Calculated properties

compound	symmetry	method	volume [Å³/atom]
ordered PbS0.5Se0.25Te0.25	P4mm	DFT (PBEsol)	28.6